When the gas-phase ion-pair formation e⁻ + SiH3(NHtBu) → SiH3⁻ + NHtBu⁺ (rearranged) + e⁻ is calculated with ωB97M-V//ωB97X-D3(BJ) (remark: not checked against measurements), the 0 K thermochemical limit for the reaction is 7.62 eV.

We ran transition-state theory on r²SCAN+rVV10 on the etch step (*O)2HfF2 + HF(g) + H2O(g) → (*O)HfF3 + *OH + H2O(g) (HF breaking the Hf-O back bond, with H2O as the proton's relay; once the site has reacted with 1 HF; Hf in place of the reacting Si atom; the site also has a dative bond to *OH) on α-cristobalite SiO2(101) at a single-silanol coverage of 4.9 groups/nm² (1.63 nm² supercell) (remark: this method missed its lab check on barriers; a lower path may exist; the products lie above the transition state; the saddle may be that of another motion) and found that its log10 of the rate constant of crossing the barrier in s⁻¹ (from an intermediate, 25 °C) is 3.3, its log10 of the rate constant of crossing the barrier in s⁻¹ (from an intermediate, 250 °C) is 7.6 and its log10 of the rate constant of crossing the barrier in s⁻¹ (from an intermediate, 600 °C) is 10.0.

When Pt on Si's site in β-Si3N4 [P63/m] (charge -1, spin 1/2, about C1 symmetry, nucleus: N with 2 Si at 1.71 to 1.72 Å and 1 Pt at 2.04 Å, 2.04 Å from the atom with the most spin) is calculated with r²SCAN on HSE06 geometries (remark: in a test radical the isotropic part was over 25% off the all-electron value), the ¹⁴N isotropic hyperfine coupling constant is 7.38 MHz and the ¹⁴N anisotropic hyperfine constant b (A∥ = a + 2b) is 1.95 MHz.

When a surface Ru atom (bonded to H and 9 Ru, and to C of the adsorbate; 1.2 Å below the adsorbate-free surface's top heavy atom) beside intact adsorbed RuCp2 on Ru(0001) surface with a 1/4 ML p(2×2) oxygen adlayer in hcp hollow sites (at a coverage of 0.99/nm²) is calculated with r²SCAN ΔSCF on r²SCAN+rVV10 geometries (remark: its lab check passed, but had no case like this), the Ru 3d5/2 core-level binding energy (CLBE, Fermi-level reference, aligned to one measured peak) is 279.59 eV, the ruthenium 3d5/2 core-electron binding energy shift (ΔCEBE) from the same level in the substrate is -0.40 eV, the ΔBE_initial(Ru 3d5/2) vs. substrate peak is -0.39 eV and the Ru 3d5/2 core-level shift from the substrate line (final-state part only) is -0.01 eV.

We ran r²SCAN+rVV10 on one Al atom on a free-standing trigonal-prismatic (1H) MoS2 monolayer with two adjacent S top-bottom pairs missing (landing site, 77 atoms in the sheet supercell) and found that its HOMO energy relative to the vacuum level on the atom's side is -5.64 eV and its lowest unoccupied eigenvalue aligned to the electrostatic vacuum potential on the atom's side is -5.01 eV.

When adsorbed Pt(CO)2 on the Si-terminated (011) facet of PtSi (axes chosen so that b < a < c) is calculated with rev-vdW-DF2, the minimum adsorbate–surface Pt–Si distance is 2.39 Å, the minimum Pt-Pt bond length between adsorbate and surface is 2.91 Å, the longest Pt–C bond in the adsorbed species is 1.93 Å and the d_C–O of the adsorbed species is 1.15 Å.

We ran scalar-relativistic CCSD(T) on a pair of neutral K and Xe atoms in vacuum (lowest-energy state found, with respect to the isolated atoms) (remark: not checked against measurements) and found that its interatomic potential energy U(r) at r = 0.9 Å is 281.0 eV, its interatomic potential energy U(r) at r = 1 Å is 197.4 eV, its interatomic potential energy U(r) at r = 1.1 Å is 139.7 eV, its interatomic potential energy U(r) at r = 1.2 Å is 99.16 eV, its interatomic potential energy U(r) at r = 1.3 Å is 71.21 eV and its interatomic potential energy U(r) at r = 1.4 Å is 52.52 eV.

When a vacant Al site in AlRe2 [I4/mmm] is calculated with r²SCAN + dilute-defect thermodynamics (remark: this method missed its lab check on diffusion in compounds), the apparent defect formation energy at 300 °C, stoichiometric composition is 2.86 eV, the effective formation energy at 300 °C with 0.2 at.% excess Al is 3.78 eV and the effective formation energy at 300 °C with 0.2 at.% excess Re is 1.93 eV.

We ran a mean-field microkinetic model on optB88-vdW//rev-vdW-DF2 (worse than guessing on published processes) on thermal ALD of Mo on Mo(110) from MoI4, then Si2H6 (doses: 10 Pa for 2 s then 100 Pa for 10 s, with 5 s purges) (remark: this model missed its lab check; self-limited growth, with solid MoSi2 favoured) and found that its net GPC (Mo, 100 °C) is 2.1 atoms/nm².

We ran B3LYP-D4/C-PCM on Zn(OH)(H2O)2–OIn(OH)2(H2O) in an aqueous environment (before any attack on the bond shown by the dash, its lowest tautomer has a proton moved) and found that its Zn–O distance to the leaving group is 1.995 Å.

When splitting of chemisorbed Rh(CH2CHCH) into a rhodium adatom and adsorbed CH2CHCH on Rh(211) is calculated with r²SCAN+rVV10//rev-vdW-DF2 (remark: this method puts whole depositions too far uphill; the slab's lower magnetic state isn't used), the ΔEr (each adsorbed species calculated separately) is 0.14 eV.

When a Ga atom (neighbours O at 1.85, 1.86, 1.90 and 1.92 Å; H at 2.06 Å; nearest metal Ga at 3.00 Å; 2.06 Å from the defect) at an O vacancy holding two H (charge +1; as two H on metals; the missing O was bonded to 1 In and 3 Ga; nearest metals Ga at 2.1 Å, Ga at 2.3 Å, In at 2.3 Å, Ga at 2.9 Å and In at 3.6 Å) in a-InGaO (In:Ga = 1:5) is calculated with LAK on r²SCAN geometries (remark: a learned potential made the glass; the structure isn't a minimum in HSE06; this form is never the stable one in HSE06), the s-channel spin population in the atom's projector augmented-wave sphere is -0.007 electrons, the p component of the local spin magnetization in the PAW sphere is 0.002 electrons and the net spin of d character in the atom's projector augmented-wave sphere is 0.016 electrons.

We ran HSE06 ΔSCF on r²SCAN geometries on an O atom (neighbours In at 2.05 Å (which has 4 O), In at 2.05 Å (5 O), In at 2.07 Å (5 O)) in amorphous In-Ga-Zn oxide (In:Ga:Zn = 10:1:1) (defect-free, quenched sample 3) (remark: not checked against measurements; a learned potential made the glass) and found that its O 1s chemical shift in binding energy, referenced to the average of all O sites in the defect-free film is 0.08 eV.

We ran B3LYP-D4/C-PCM with 12 explicit outer waters on [Cu(C4H13N3)(H2O)2]2+ (solvent: water) (square pyramidal, doublet, ligand bound by 3 amine N; ligand, in any protonation state: diethylenetriamine) and found that its average Cu–N(amine) bond length is 2.037 Å, its mean Cu–O(water) bond distance is 2.166 Å, its count of donated hydrogen bonds to outer-sphere water is 7 and its H-bond count with outer waters (solute as acceptor) is 2.

We ran PBE0-D3(BJ) on the gas-phase reaction Co(MeCp)(C2H4)2 → Co(C2H4)2 + MeCp (remark: not checked against measurements) and found that its bond strength as the dissociation enthalpy at T = 298 K is 258.2 kJ mol⁻¹ and its ΔS(298 K, 1 bar) for the reaction is 223 J/(mol K).

When randomly distributed Si_W substitutional defects in wolfram [Im-3m] (c = 3.0/100 per lattice site) is calculated with DFT (PBEsol), the r.m.s. atomic displacement √⟨u²⟩ relative to the lattice sites is 0.01 Å and the largest principal strain against the perfect crystal at equal volume (in any cell, uncertain by up to 2 points) is 0.1 %.